- SnSTe (space group Pm), Pm order with 43% unlike pairs: MACE-MPA-0 (machine-learned potential) (remark: doubtful: it includes the strain energy of another functional's geometry) configurational energy (Aem2 ordering taken as zero) -3.061 meV atom⁻¹